DFT results

crystal	space group	experimental value	method	result
Ba2Zn3Sn4Ge	P-4m2	-	r2SCAN	zz component of the Ba electric-field-gradient tensor in its principal axis system -1.33 ×10²¹ V/m²; barium electric field gradient (EFG) asymmetry parameter 0.72; modulus of the barium nuclear quadrupole coupling e²Qq/h 7.62 MHz; position of the highest-frequency peak in the barium NQR spectrum 4.12 MHz; zz component of the Ge electric-field-gradient tensor in its principal axis system -9.54 ×10²¹ V/m²; germanium electric field gradient (EFG) asymmetry parameter 0.00
Y2CrVO8	F222, orthorhombic	-	HSE06	calculated band gap 2.13 eV
CaPd2Al3	P6/mmm, hexagonal	-	r2SCAN	Pd 4d electron count per atom (filled states) 9.4; centre of gravity of the occupied Pd 4d states with respect to the Fermi energy -3.91 eV; Al 3p electron count per atom (filled states) 2.4; centre of gravity of the occupied Al 3p states with respect to the Fermi energy -3.24 eV
MnCuZn6	P4/mmm, tetragonal	-	r2SCAN	heat of formation -0.07 eV per atom
BaCuScTeS2	Cmcm, orthorhombic	-	HSE06	calculated band gap 0.96 eV
TbMoO4Cl	C2/m, monoclinic	-	r2SCAN	Tb 5d electron count per atom (filled states) 1.2; Tb 5d-band center vs. VBM (occupied states) -3.15 eV; Mo 4d electron count per atom (filled states) 3.4; Mo 4d-band center vs. VBM (occupied states) -4.59 eV; O 2p electron count per atom (filled states) 4.7; O 2p-band center vs. VBM (occupied states) -2.90 eV
YPdGe2	R-3m, rhombohedral	-	r2SCAN	V/N 19.2 Å³/atom
Ba3Al10GeO20	C2/m, monoclinic	-	r2SCAN	bulk/shear modulus ratio 1.86; longitudinal sound velocity 7.40 km/s; shear sound velocity 4.14 km/s; mean sound speed 4.61 km/s; Debye temperature θD 595 K; minimum lattice thermal conductivity 1.6 W/(m K)
AgZnAl	Imm2, orthorhombic	-	r2SCAN	mean Bader charge on silver atoms -0.83 e; mean Bader charge on zinc atoms -0.14 e; mean Bader charge on aluminum atoms 0.97 e
Ti2O3F	Pnnm, orthorhombic	Ti2O3F (rutile, P42/mnm): density 4.26 g/cm³ (X-ray density, X-ray cell)	r2SCAN+U	shear modulus of elasticity 112 GPa; modulus of elasticity 287 GPa; negative ratio of transverse to axial strain 0.28; D_calc 4.26 g/cc; bulk modulus (K) 216 GPa; universal anisotropy index A^U 0.86
Hf3Ni2CuZn3	P-62m, hexagonal	-	r2SCAN	unscreened Drude plasma frequency ħω_p 3.85 eV; smallest eigenvalue of the unscreened plasma frequency tensor 2.79 eV; first (lowest) plasmon energy 14.96 eV; total solar absorptance of an opaque surface 43 %; daylight transmission at 10 nm thickness 17 %; bandwidth of hyperbolic dispersion 0.00 eV
Ba2LaPtO6	Fm-3m, cubic	-	r2SCAN	bulk modulus B0 135 GPa